DFT results

HSE06//r2SCAN+rVV10 predicts that pristine rutile SnO2(110) after adsorption of 0.8 HBr/nm² (surface area of 1.29 nm² per cell) (remark: sensitive to the slab's thickness) has a change in the vacuum level from the unmodified surface, with potentials aligned deep in the slab of -0.06 eV.
r2SCAN+rVV10 predicts that F-substituted α-quartz SiO2(0001) (3.5 O nm⁻² removed from the clean siloxane surface, 2 F added per O removed) (surface area of 1.44 nm² per cell) (remark: a rebuilt layer, which a real surface needn't reach) has a change in the vacuum level from the unmodified surface, with potentials aligned deep in the slab of 0.49 eV.